Ta(100)/AlInN2(010) [wurtzite (10-10)] stack by r2SCAN+rVV10 (remark: this method failed a lab check: work of separation) => interfacial work of separation 3.17 J/m^2